Relaxed structures from a DFT study of P on C's site at the C core of the basal 30° Shockley partial in SiC (P63mc)

They can include metastable forms and reference structures, such as a clean host or a free molecule. Learned potentials proposed many of the starting structures, and made any amorphous part.

The defect in the dipole's cell (C447PSi448, charge -1), relaxed in r2SCAN:
896
Lattice="19.1785 -20.1684 -0.681 18.2296 20.1684 0.7312 0 0 12.3107" pbc="T T T"
C 15.436 -0.337 0.041
Si 20.824 -2.201 0.129
C 17.262 -17.958 0.194
Si 20.829 -17.334 0.198
C 20.901 -5.355 0.24
Si 19.109 -4.731 0.226
C 13.755 -2.905 0.238
C 19.06 -2.836 0.153
C 24.436 -2.801 0.183
Si 15.495 -2.231 0.18
Si 26.211 -2.139 0.196
C 15.547 -15.437 0.287
C 20.879 -15.442 0.251
Si 19.108 -14.811 0.261
C 19.136 -12.915 0.291
C 24.492 -12.921 0.315
Si 15.581 -12.291 0.325
Si 20.921 -12.291 0.292
C 15.591 -10.408 0.323
C 20.93 -10.399 0.302
Si 17.369 -9.777 0.302
Si 22.712 -9.763 0.323
C 17.365 -7.886 0.283
C 22.707 -7.861 0.317
Si 15.585 -7.271 0.297
Si 20.919 -7.246 0.283
C 15.572 -5.391 0.266
Si 13.79 -4.788 0.288
Si 24.475 -4.697 0.277
C 13.802 -12.907 0.365
C 10.255 -10.393 0.428
C 26.284 -10.4 0.384
Si 12.034 -9.776 0.376
Si 28.068 -9.769 0.45
C 12.032 -7.896 0.356
Si 10.251 -7.281 0.414
Si 26.285 -7.213 0.392
C 10.248 -5.415 0.422
C 26.282 -5.3 0.358
C 28.066 -7.856 0.477
Si 8.478 -4.771 0.511
Si 29.895 -4.701 0.544
Si 10.235 -2.27 0.459
C 10.222 -0.484 0.538
C 31.672 -5.352 0.597
C 8.477 -2.904 0.575
C 29.939 -2.803 0.604
C 3.219 -2.841 0.671
Si 5.005 -2.215 0.657
Si 31.752 -2.193 0.691
C 5.077 -0.321 0.75
Si 8.637 0.255 0.742
C 31.876 -0.299 0.839
Si 3.327 0.313 0.777
Si 35.415 0.32 0.841
Si 30.141 0.342 0.911
C 3.416 2.205 0.876
Si 7.028 2.8 0.944
C 8.806 2.151 1.004
C 30.199 2.24 1.026
Si 33.735 2.843 0.963
C 7.071 4.7 0.999
Si 5.291 5.343 0.967
Si 7.105 7.863 1.041
Si 28.479 2.971 1.142
Si 10.687 5.291 1.117
Si 32.013 5.372 1.07
C 10.688 7.211 1.122
C 12.492 4.662 1.246
C 28.488 4.826 1.164
Si 26.709 5.421 1.241
C 26.706 7.297 1.233
Si 12.469 7.851 1.202
Si 28.486 7.904 1.173
C 12.463 9.753 1.214
Si 24.926 10.404 1.23
C 24.929 12.283 1.227
Si 12.471 12.921 1.248
C 25.001 2.252 1.314
Si 12.504 2.744 1.325
C 23.184 4.753 1.321
Si 16.078 5.353 1.321
Si 21.406 5.374 1.34
C 16.054 7.248 1.279
C 21.384 7.266 1.308
Si 17.828 7.878 1.302
Si 23.154 7.899 1.285
C 17.818 9.766 1.292
C 23.149 9.778 1.268
Si 14.247 10.388 1.26
Si 19.597 10.401 1.293
C 14.252 12.29 1.282
C 19.603 12.293 1.303
Si 17.827 12.916 1.31
Si 23.16 12.915 1.273
C 17.851 14.805 1.343
C 23.175 14.796 1.306
Si 16.08 15.438 1.341
Si 21.413 15.436 1.342
Si 25.078 0.352 1.435
C 14.376 2.213 1.411
C 19.715 2.216 1.423
Si 17.926 2.838 1.42
Si 23.227 2.866 1.369
C 17.868 4.727 1.353
C 16.128 17.333 1.403
Si 17.919 17.964 1.421
C 23.35 -0.298 1.523
Si 19.821 0.32 1.529
C 17.993 19.859 1.5
P 12.662 -0.333 1.64
C 18.075 -0.322 1.566
Si 14.69 0.352 1.598
C 19.922 -17.959 1.723
Si 18.161 -17.33 1.741
C 16.402 -2.852 1.723
C 21.736 -2.824 1.691
Si 18.158 -2.212 1.679
Si 23.506 -2.183 1.687
C 18.209 -15.44 1.795
Si 16.441 -14.807 1.825
Si 21.783 -14.813 1.8
C 21.811 -12.914 1.83
Si 18.248 -12.293 1.835
C 18.259 -10.406 1.839
Si 20.038 -9.77 1.838
C 14.701 -7.894 1.847
C 20.032 -7.874 1.824
Si 18.25 -7.257 1.815
C 18.231 -5.369 1.777
C 23.584 -5.335 1.818
Si 16.445 -4.748 1.788
Si 21.785 -4.719 1.773
C 27.208 -2.723 1.815
Si 12.85 -2.481 1.817
C 16.467 -12.915 1.855
Si 12.921 -12.278 1.914
Si 23.6 -12.293 1.852
C 12.927 -10.403 1.906
C 23.606 -10.395 1.869
Si 14.703 -9.78 1.867
Si 25.391 -9.76 1.914
C 25.387 -7.848 1.92
Si 12.919 -7.283 1.883
Si 23.598 -7.231 1.86
C 12.91 -5.405 1.868
Si 27.192 -4.656 1.903
Si 9.363 -9.774 1.976
C 9.361 -7.902 1.963
Si 7.589 -7.273 2.028
Si 28.965 -7.225 2.033
Si 11.109 -4.818 1.965
C 11.079 -2.953 2.002
C 7.594 -5.402 2.057
C 28.975 -5.319 2.051
Si 5.836 -4.745 2.115
Si 7.644 -2.244 2.145
Si 29.052 -2.161 2.144
Si 32.58 -4.724 2.161
C 5.86 -2.857 2.181
C 32.629 -2.827 2.229
Si 2.347 -2.206 2.221
Si 34.428 -2.202 2.269
C 7.722 -0.353 2.276
C 2.414 -0.312 2.297
Si 0.662 0.318 2.319
Si 5.977 0.294 2.312
Si 27.637 0.55 2.348
C 34.514 -0.307 2.368
Si 32.758 0.328 2.404
Si 4.328 2.825 2.436
C 29.273 -0.295 2.456
C 6.097 2.187 2.454
C 32.84 2.217 2.497
C 4.38 4.72 2.491
Si 9.746 2.738 2.616
Si 31.089 2.86 2.567
C 9.778 4.657 2.627
C 31.121 4.748 2.615
Si 7.988 5.314 2.56
C 8.001 7.228 2.585
C 27.62 2.368 2.705
Si 29.367 5.417 2.695
C 29.374 7.293 2.704
Si 9.789 7.847 2.651
C 9.785 9.755 2.678
Si 11.567 10.391 2.744
Si 25.853 2.918 2.824
C 25.827 4.79 2.798
Si 13.39 5.322 2.787
Si 24.054 5.398 2.844
C 13.373 7.228 2.753
C 18.722 7.257 2.847
C 24.042 7.282 2.821
Si 15.152 7.865 2.806
Si 20.494 7.887 2.845
Si 25.816 7.905 2.778
C 15.143 9.759 2.805
C 20.486 9.772 2.83
C 25.813 9.777 2.761
Si 16.925 10.394 2.829
Si 22.262 10.406 2.811
C 11.568 12.3 2.772
C 16.931 12.291 2.844
C 22.268 12.293 2.815
Si 15.152 12.914 2.831
Si 20.496 12.918 2.842
C 11.577 2.161 2.904
C 22.363 2.23 2.928
Si 15.252 2.841 2.948
Si 20.584 2.849 2.949
C 15.196 4.724 2.864
C 20.53 4.737 2.89
Si 18.748 5.363 2.886
C 15.176 14.807 2.864
C 20.516 14.803 2.875
Si 18.749 15.437 2.891
C 18.791 17.33 2.95
C 26.057 -0.248 2.989
Si 22.456 0.335 3.043
C 17.054 2.208 2.972
C 20.713 -0.312 3.088
Si 17.205 0.312 3.107
C 19.06 -2.837 3.233
Si 20.823 -2.2 3.209
C 15.482 -0.337 3.161
C 17.262 -17.958 3.271
Si 20.825 -17.332 3.276
C 20.878 -15.44 3.329
Si 19.106 -14.81 3.339
C 15.58 -5.395 3.346
C 20.901 -5.355 3.319
Si 19.11 -4.732 3.305
C 24.452 -2.788 3.26
Si 15.517 -2.233 3.259
Si 26.239 -2.119 3.28
C 15.547 -15.436 3.364
C 13.803 -12.907 3.442
C 19.135 -12.915 3.37
C 24.493 -12.921 3.393
Si 15.582 -12.292 3.402
Si 20.92 -12.291 3.37
C 15.593 -10.41 3.401
C 20.93 -10.399 3.38
Si 17.37 -9.778 3.379
Si 22.712 -9.764 3.402
C 12.033 -7.905 3.435
C 17.368 -7.888 3.36
C 22.706 -7.863 3.395
Si 15.589 -7.275 3.376
Si 20.92 -7.246 3.361
C 26.284 -5.3 3.434
Si 13.8 -4.8 3.4
Si 24.481 -4.691 3.354
C 13.781 -2.914 3.358
Si 11.642 0.309 3.444
C 10.254 -10.394 3.507
C 26.285 -10.402 3.462
Si 12.035 -9.782 3.453
Si 28.069 -9.769 3.527
Si 10.247 -7.304 3.496
Si 26.285 -7.213 3.468
C 10.241 -5.447 3.511
C 28.066 -7.856 3.553
Si 8.474 -4.791 3.595
Si 29.894 -4.702 3.626
Si 10.232 -2.331 3.613
C 31.671 -5.352 3.676
C 8.47 -2.917 3.664
C 3.209 -2.844 3.748
C 29.935 -2.805 3.694
Si 4.989 -2.216 3.735
Si 31.747 -2.189 3.776
C 5.045 -0.323 3.822
C 31.857 -0.295 3.935
Si 3.307 0.314 3.85
Si 8.542 0.257 3.885
Si 35.416 0.32 3.917
Si 30.101 0.351 4.007
C 3.41 2.206 3.955
Si 7.017 2.803 4.029
Si 33.734 2.844 4.04
Si 5.291 5.344 4.046
C 8.793 2.139 4.093
C 30.202 2.238 4.11
C 7.071 4.699 4.078
Si 32.014 5.372 4.148
Si 7.106 7.86 4.119
C 10.161 -0.519 4.245
Si 28.473 2.927 4.229
C 28.484 4.801 4.245
Si 10.692 5.296 4.194
C 10.688 7.213 4.199
C 12.503 4.697 4.323
Si 26.711 5.415 4.319
C 26.707 7.293 4.31
Si 12.471 7.851 4.278
Si 28.484 7.905 4.252
C 12.463 9.753 4.291
C 23.149 9.777 4.345
Si 14.247 10.389 4.338
Si 24.926 10.402 4.308
C 24.928 12.281 4.306
Si 12.471 12.921 4.326
C 25.001 2.261 4.389
Si 12.534 2.808 4.416
Si 23.228 2.866 4.445
C 17.869 4.729 4.432
C 23.183 4.754 4.398
Si 16.079 5.355 4.402
Si 21.406 5.375 4.418
C 16.054 7.25 4.358
C 21.384 7.266 4.386
Si 17.829 7.878 4.38
Si 23.153 7.899 4.362
C 17.818 9.767 4.37
Si 19.597 10.401 4.371
C 14.252 12.29 4.36
C 19.603 12.293 4.38
Si 17.827 12.916 4.388
Si 23.158 12.912 4.351
C 17.851 14.804 4.42
C 23.171 14.793 4.383
Si 16.08 15.437 4.418
Si 21.408 15.434 4.419
Si 25.118 0.369 4.497
C 14.361 2.195 4.481
C 19.717 2.217 4.504
Si 17.928 2.84 4.502
C 16.128 17.332 4.48
Si 17.918 17.964 4.498
C 23.37 -0.289 4.586
Si 19.825 0.321 4.616
C 17.993 19.859 4.576
C 12.843 -0.37 4.75
C 18.086 -0.323 4.661
Si 14.539 0.299 4.651
C 19.919 -17.959 4.801
Si 18.158 -17.33 4.819
C 16.407 -2.851 4.807
C 21.74 -2.821 4.767
Si 18.162 -2.212 4.763
Si 23.51 -2.175 4.76
C 18.207 -15.44 4.873
Si 16.44 -14.807 4.904
Si 21.782 -14.811 4.879
C 16.466 -12.915 4.934
C 21.811 -12.913 4.908
Si 18.247 -12.292 4.914
Si 23.602 -12.295 4.93
C 18.258 -10.405 4.918
C 23.607 -10.396 4.947
Si 14.707 -9.784 4.945
Si 20.037 -9.77 4.916
C 14.708 -7.903 4.925
C 20.032 -7.874 4.902
Si 18.25 -7.257 4.894
Si 23.598 -7.231 4.937
C 12.929 -5.439 4.949
C 18.232 -5.369 4.857
C 23.585 -5.336 4.892
Si 16.448 -4.746 4.87
Si 21.787 -4.718 4.85
C 27.199 -2.733 4.896
Si 12.871 -2.273 4.881
Si 12.921 -12.278 4.992
C 12.928 -10.403 4.986
Si 25.392 -9.761 4.991
C 9.359 -7.906 5.048
C 25.388 -7.847 4.997
Si 12.928 -7.3 4.964
Si 11.152 -4.848 5.026
Si 27.19 -4.659 4.981
C 11.168 -3.018 5.035
Si 9.362 -9.778 5.058
Si 7.587 -7.276 5.108
Si 28.964 -7.227 5.111
C 7.588 -5.405 5.137
C 28.973 -5.323 5.13
Si 5.827 -4.752 5.193
Si 32.582 -4.725 5.238
Si 7.601 -2.245 5.224
Si 29.023 -2.15 5.223
C 5.837 -2.867 5.256
C 32.634 -2.83 5.305
Si 2.343 -2.207 5.301
Si 34.431 -2.202 5.346
C 7.595 -0.356 5.351
C 2.407 -0.312 5.377
C 34.522 -0.308 5.443
Si 0.657 0.318 5.398
Si 5.91 0.301 5.395
C 29.162 -0.264 5.517
Si 32.771 0.329 5.473
C 6.084 2.19 5.534
Si 4.321 2.831 5.516
C 32.844 2.219 5.575
Si 31.093 2.862 5.641
C 4.378 4.723 5.569
Si 7.997 5.307 5.638
Si 9.785 2.728 5.691
C 9.792 4.65 5.701
C 31.123 4.749 5.692
C 8.005 7.223 5.663
Si 9.79 7.848 5.729
C 27.591 2.372 5.779
Si 29.369 5.419 5.764
C 13.376 7.236 5.833
C 29.374 7.294 5.779
C 9.785 9.756 5.756
C 25.812 9.775 5.839
Si 11.568 10.391 5.821
C 11.568 12.299 5.849
C 10.235 -0.528 5.949
C 11.638 2.148 5.938
Si 25.839 2.929 5.899
C 15.194 4.717 5.939
C 25.821 4.797 5.877
Si 13.395 5.334 5.87
Si 24.051 5.401 5.922
C 18.722 7.257 5.926
C 24.04 7.284 5.899
Si 15.154 7.868 5.885
Si 20.494 7.887 5.923
Si 25.815 7.904 5.855
C 15.144 9.761 5.883
C 20.486 9.772 5.908
Si 16.925 10.395 5.906
Si 22.262 10.405 5.89
C 16.931 12.291 5.922
C 22.267 12.292 5.893
Si 15.153 12.914 5.909
Si 20.496 12.917 5.921
C 15.178 14.806 5.941
C 25.952 -0.286 6.046
C 17.047 2.207 6.048
C 22.367 2.23 6.006
Si 15.244 2.824 6.019
Si 20.585 2.849 6.028
C 20.531 4.737 5.969
Si 18.748 5.363 5.964
C 20.514 14.802 5.953
Si 18.748 15.437 5.97
C 18.788 17.33 6.028
Si 22.469 0.336 6.115
Si 27.592 0.554 6.142
C 15.427 -0.333 6.215
C 20.724 -0.312 6.168
Si 11.878 0.248 6.215
Si 17.166 0.31 6.174
C 19.063 -2.836 6.314
C 24.436 -2.801 6.339
Si 15.505 -2.223 6.337
Si 20.826 -2.2 6.288
C 17.261 -17.958 6.35
Si 20.823 -17.331 6.354
C 15.546 -15.437 6.443
C 20.877 -15.44 6.407
Si 19.106 -14.809 6.417
C 19.135 -12.914 6.448
Si 20.921 -12.29 6.448
C 17.365 -7.884 6.439
Si 20.92 -7.246 6.439
C 15.572 -5.384 6.424
C 20.902 -5.355 6.397
Si 19.111 -4.731 6.384
Si 24.476 -4.697 6.432
C 13.765 -2.878 6.415
Si 26.211 -2.138 6.351
C 13.802 -12.907 6.521
C 24.497 -12.926 6.47
Si 15.581 -12.292 6.482
C 15.592 -10.41 6.481
C 20.93 -10.398 6.459
C 26.285 -10.403 6.539
Si 12.034 -9.781 6.533
Si 17.368 -9.776 6.458
Si 22.712 -9.764 6.479
C 12.032 -7.904 6.514
C 22.707 -7.862 6.472
Si 15.585 -7.267 6.454
Si 26.285 -7.213 6.547
C 26.282 -5.3 6.513
Si 13.79 -4.767 6.464
Si 10.258 -2.331 6.525
C 10.255 -10.396 6.587
Si 28.069 -9.769 6.605
C 28.066 -7.856 6.632
Si 10.249 -7.293 6.576
C 10.248 -5.43 6.58
Si 8.48 -4.781 6.665
Si 29.895 -4.701 6.699
C 8.485 -2.905 6.714
C 31.672 -5.352 6.753
C 3.207 -2.845 6.827
C 29.939 -2.803 6.759
Si 4.984 -2.217 6.817
Si 31.752 -2.193 6.847
Si 8.661 0.224 6.828
C 5.024 -0.324 6.91
Si 3.296 0.315 6.936
C 31.877 -0.299 6.994
Si 35.414 0.32 6.998
C 3.406 2.207 7.033
Si 30.141 0.342 7.067
Si 7.041 2.78 7.101
Si 33.734 2.844 7.119
Si 5.298 5.336 7.122
C 8.838 2.111 7.154
C 30.2 2.24 7.182
C 7.083 4.685 7.153
Si 32.013 5.372 7.226
Si 7.109 7.858 7.196
Si 28.479 2.971 7.298
C 28.488 4.826 7.319
Si 10.695 5.296 7.274
C 10.689 7.215 7.276
Si 28.485 7.903 7.33
C 12.502 4.695 7.396
Si 26.708 5.42 7.396
C 16.053 7.248 7.435
C 26.706 7.296 7.389
Si 12.471 7.854 7.356
Si 23.153 7.899 7.44
C 12.463 9.756 7.369
C 17.818 9.767 7.448
C 23.148 9.777 7.424
Si 14.247 10.39 7.416
Si 19.597 10.401 7.449
Si 24.926 10.402 7.387
C 14.252 12.291 7.438
C 24.927 12.281 7.386
Si 12.472 12.922 7.403
Si 23.158 12.912 7.431
C 25.002 2.252 7.47
Si 12.534 2.797 7.483
Si 23.228 2.866 7.526
C 17.868 4.727 7.51
C 23.184 4.753 7.477
Si 16.077 5.35 7.477
Si 21.406 5.375 7.496
C 21.384 7.266 7.464
Si 17.828 7.878 7.458
C 19.603 12.293 7.459
Si 17.827 12.916 7.466
C 17.85 14.805 7.499
C 23.17 14.792 7.463
Si 16.08 15.438 7.497
Si 21.407 15.433 7.498
Si 25.08 0.352 7.592
C 14.356 2.192 7.56
C 19.712 2.216 7.58
Si 17.921 2.837 7.577
C 16.127 17.333 7.559
Si 17.917 17.964 7.578
C 18.066 -0.322 7.728
C 23.352 -0.298 7.681
Si 14.491 0.294 7.721
Si 19.814 0.32 7.688
C 17.99 19.859 7.658
C 21.738 -2.824 7.848
Si 18.154 -2.211 7.838
Si 23.507 -2.183 7.843
C 12.755 -0.361 7.774
C 19.92 -17.959 7.88
Si 18.159 -17.33 7.897
C 18.229 -5.367 7.934
Si 16.443 -4.74 7.946
Si 21.786 -4.72 7.929
C 16.399 -2.846 7.884
Si 12.845 -2.246 7.941
C 18.208 -15.44 7.951
Si 16.441 -14.807 7.981
Si 21.785 -14.814 7.955
C 16.467 -12.915 8.012
C 21.812 -12.914 7.985
Si 18.248 -12.292 7.991
Si 23.602 -12.295 8.007
C 18.258 -10.404 7.996
C 23.607 -10.396 8.024
Si 14.702 -9.777 8.023
Si 20.037 -9.769 7.994
C 14.699 -7.891 8.001
C 20.031 -7.873 7.979
Si 12.919 -7.276 8.038
Si 18.248 -7.255 7.971
Si 23.598 -7.232 8.016
C 12.911 -5.402 8.019
C 23.585 -5.336 7.974
C 27.208 -2.723 7.971
Si 12.921 -12.278 8.071
C 12.927 -10.403 8.064
Si 9.363 -9.772 8.135
Si 25.392 -9.761 8.068
C 9.361 -7.898 8.125
C 25.388 -7.848 8.075
Si 11.133 -4.778 8.092
Si 27.192 -4.656 8.059
C 11.116 -2.906 8.079
Si 7.589 -7.269 8.185
Si 28.965 -7.226 8.189
C 7.596 -5.397 8.211
C 28.976 -5.319 8.206
Si 5.836 -4.744 8.268
Si 32.58 -4.724 8.316
C 5.859 -2.858 8.326
Si 7.641 -2.236 8.29
Si 29.052 -2.161 8.3
C 32.629 -2.827 8.385
Si 2.344 -2.207 8.38
Si 34.428 -2.202 8.425
C 7.699 -0.353 8.365
Si 5.969 0.291 8.439
C 2.406 -0.312 8.461
C 34.514 -0.307 8.525
Si 0.658 0.318 8.479
Si 27.638 0.55 8.503
C 29.274 -0.295 8.611
Si 32.758 0.328 8.56
C 6.099 2.183 8.603
Si 4.331 2.824 8.589
C 4.382 4.718 8.645
C 32.84 2.217 8.653
Si 31.089 2.86 8.723
Si 7.998 5.306 8.715
C 8.004 7.223 8.74
Si 9.788 2.717 8.765
C 9.79 4.649 8.776
C 31.121 4.748 8.771
Si 9.789 7.849 8.806
C 9.785 9.756 8.833
C 27.62 2.368 8.861
Si 13.392 5.334 8.944
Si 29.367 5.417 8.851
C 13.375 7.236 8.91
C 29.374 7.293 8.861
Si 25.816 7.905 8.934
C 25.814 9.778 8.917
Si 11.567 10.391 8.899
C 11.569 12.3 8.927
C 11.634 2.165 9.004
Si 25.853 2.918 8.98
C 15.191 4.716 9.016
C 20.53 4.737 9.046
C 25.827 4.79 8.954
Si 18.747 5.362 9.041
Si 24.055 5.398 9
C 18.722 7.257 9.003
C 24.042 7.283 8.977
Si 15.153 7.868 8.962
Si 20.494 7.887 9.001
C 15.143 9.761 8.96
C 20.486 9.772 8.986
Si 16.925 10.395 8.984
Si 22.262 10.406 8.968
C 16.931 12.292 9
C 22.267 12.292 8.972
Si 15.152 12.915 8.987
Si 20.495 12.917 8.999
C 15.176 14.807 9.02
C 20.515 14.802 9.032
Si 18.748 15.437 9.048
C 26.059 -0.248 9.145
C 17.041 2.207 9.126
C 22.362 2.23 9.083
Si 15.237 2.823 9.096
Si 20.582 2.849 9.104
C 18.789 17.33 9.107
C 20.712 -0.313 9.242
Si 17.149 0.31 9.242
Si 22.455 0.335 9.198
C 15.401 -0.33 9.287
Si 11.795 0.261 9.253
C 17.262 -17.958 9.427
Si 20.828 -17.333 9.43
C 19.059 -2.837 9.389
C 24.453 -2.789 9.415
Si 15.487 -2.22 9.411
Si 20.821 -2.201 9.365
Si 26.239 -2.119 9.435
C 15.547 -15.436 9.52
C 20.879 -15.441 9.484
Si 19.108 -14.81 9.494
C 19.136 -12.915 9.525
C 24.494 -12.922 9.548
Si 20.921 -12.291 9.525
C 20.93 -10.399 9.536
Si 17.367 -9.774 9.535
C 17.362 -7.882 9.516
C 22.706 -7.863 9.55
Si 15.581 -7.263 9.53
Si 20.919 -7.246 9.516
C 15.564 -5.379 9.499
C 20.9 -5.355 9.475
Si 13.78 -4.755 9.536
Si 19.109 -4.731 9.46
Si 24.482 -4.691 9.51
C 13.742 -2.866 9.485
C 10.22 -0.462 9.517
C 13.803 -12.907 9.599
Si 15.582 -12.29 9.558
C 15.591 -10.407 9.557
C 26.285 -10.401 9.616
Si 12.034 -9.775 9.608
Si 22.712 -9.764 9.556
C 12.031 -7.896 9.587
Si 10.252 -7.273 9.647
Si 26.285 -7.213 9.623
C 26.284 -5.3 9.589
Si 10.237 -2.249 9.647
C 10.255 -10.392 9.663
Si 28.069 -9.769 9.682
C 28.066 -7.856 9.709
C 10.252 -5.404 9.652
Si 8.482 -4.764 9.744
C 31.671 -5.352 9.831
Si 29.893 -4.702 9.782
C 8.482 -2.897 9.799
C 29.935 -2.805 9.85
C 3.217 -2.842 9.903
Si 5.002 -2.215 9.889
Si 31.747 -2.189 9.932
Si 8.653 0.249 9.941
C 5.066 -0.322 9.972
Si 3.321 0.313 10.006
C 31.857 -0.295 10.091
Si 35.417 0.32 10.075
C 3.415 2.205 10.108
Si 30.101 0.351 10.162
C 8.811 2.144 10.231
Si 7.034 2.794 10.174
Si 33.734 2.844 10.196
C 7.075 4.696 10.23
Si 5.294 5.341 10.199
C 30.202 2.238 10.266
Si 10.689 5.3 10.348
Si 32.014 5.373 10.303
Si 7.106 7.861 10.272
Si 28.474 2.927 10.385
C 28.484 4.801 10.401
C 10.686 7.217 10.353
Si 12.47 7.851 10.435
Si 28.485 7.906 10.407
C 12.463 9.754 10.447
C 25.001 2.261 10.544
Si 12.521 2.812 10.539
C 12.498 4.703 10.472
Si 26.711 5.416 10.474
C 16.052 7.249 10.512
C 21.384 7.266 10.541
C 26.708 7.294 10.466
Si 17.827 7.878 10.535
Si 23.154 7.9 10.517
C 17.818 9.766 10.525
C 23.149 9.778 10.501
Si 14.247 10.389 10.493
Si 19.596 10.401 10.527
Si 24.926 10.405 10.464
C 14.252 12.29 10.516
C 19.603 12.293 10.537
C 24.928 12.284 10.461
Si 12.471 12.921 10.481
Si 17.827 12.916 10.544
Si 23.16 12.915 10.507
C 23.174 14.796 10.539
C 14.348 2.202 10.644
Si 23.228 2.867 10.6
C 17.867 4.727 10.586
C 23.183 4.754 10.553
Si 16.076 5.352 10.552
Si 21.406 5.375 10.573
C 17.851 14.804 10.577
Si 16.08 15.437 10.575
Si 21.412 15.436 10.575
C 16.129 17.332 10.636
C 23.37 -0.29 10.74
Si 25.118 0.369 10.652
C 19.712 2.216 10.657
Si 17.922 2.837 10.652
Si 17.919 17.964 10.656
C 17.993 19.858 10.736
C 12.766 -0.353 10.816
C 18.067 -0.324 10.793
Si 14.483 0.305 10.805
Si 19.813 0.32 10.76
C 21.74 -2.821 10.922
Si 18.151 -2.213 10.912
Si 23.51 -2.175 10.915
C 19.924 -17.96 10.956
Si 18.161 -17.331 10.975
C 18.209 -15.441 11.028
Si 21.784 -14.813 11.032
Si 18.247 -7.255 11.048
C 18.228 -5.367 11.011
C 23.585 -5.336 11.048
Si 16.441 -4.742 11.02
Si 21.787 -4.718 11.005
C 16.393 -2.847 10.958
Si 12.831 -2.238 11.018
Si 16.441 -14.808 11.059
C 16.467 -12.915 11.089
C 21.812 -12.914 11.062
Si 12.921 -12.276 11.147
Si 18.248 -12.292 11.068
Si 23.601 -12.293 11.084
C 12.926 -10.4 11.14
C 18.258 -10.404 11.072
C 23.607 -10.395 11.102
Si 14.702 -9.777 11.099
Si 20.037 -9.77 11.071
Si 25.392 -9.76 11.146
C 14.699 -7.892 11.078
C 20.031 -7.873 11.057
Si 12.917 -7.279 11.112
Si 23.598 -7.231 11.091
C 12.907 -5.409 11.091
Si 27.19 -4.66 11.137
C 27.199 -2.733 11.052
Si 9.364 -9.768 11.21
C 9.364 -7.892 11.197
C 25.388 -7.847 11.152
Si 11.131 -4.772 11.178
C 11.11 -2.911 11.188
Si 7.59 -7.266 11.26
Si 28.964 -7.227 11.267
C 7.596 -5.396 11.287
C 28.973 -5.323 11.285
Si 5.838 -4.741 11.346
Si 32.582 -4.725 11.393
C 5.861 -2.856 11.408
Si 7.642 -2.225 11.371
Si 29.023 -2.15 11.379
C 32.634 -2.83 11.46
Si 2.352 -2.206 11.456
Si 34.431 -2.202 11.501
C 2.423 -0.312 11.535
C 7.694 -0.339 11.471
Si 5.976 0.298 11.526
C 34.521 -0.308 11.599
Si 0.667 0.317 11.555
Si 32.77 0.329 11.629
C 29.161 -0.264 11.672
C 6.097 2.191 11.682
C 32.844 2.219 11.73
Si 4.331 2.827 11.667
C 4.38 4.721 11.722
Si 9.743 2.755 11.831
Si 31.093 2.862 11.797
C 31.123 4.749 11.848
Si 7.987 5.318 11.792
C 7.999 7.23 11.818
C 27.591 2.372 11.934
C 9.775 4.669 11.855
Si 29.369 5.42 11.92
C 29.375 7.295 11.934
Si 9.788 7.848 11.884
C 9.785 9.756 11.912
C 11.577 2.198 12.045
C 25.821 4.797 12.033
Si 13.387 5.321 12.027
C 13.372 7.228 11.991
Si 15.151 7.864 12.04
Si 25.817 7.906 12.01
C 15.142 9.758 12.038
C 25.815 9.779 11.994
Si 11.567 10.391 11.977
Si 22.263 10.406 12.045
C 11.568 12.299 12.005
C 22.268 12.294 12.049
Si 11.611 0.328 12.117
Si 25.838 2.929 12.054
C 15.192 4.722 12.093
C 20.531 4.737 12.123
Si 18.748 5.362 12.118
Si 24.051 5.402 12.077
C 18.722 7.257 12.08
C 24.041 7.285 12.054
Si 20.494 7.887 12.078
C 20.486 9.772 12.064
Si 16.924 10.394 12.062
C 16.931 12.29 12.077
Si 15.152 12.914 12.065
Si 20.496 12.918 12.076
C 15.177 14.806 12.097
C 20.517 14.804 12.109
Si 18.75 15.438 12.125
C 25.951 -0.286 12.201
C 17.046 2.207 12.202
C 22.366 2.23 12.16
Si 15.244 2.836 12.167
Si 20.584 2.848 12.18
C 18.794 17.331 12.184
C 20.719 -0.312 12.315
Si 17.177 0.31 12.311
Si 22.465 0.335 12.266
Si 27.591 0.553 12.297
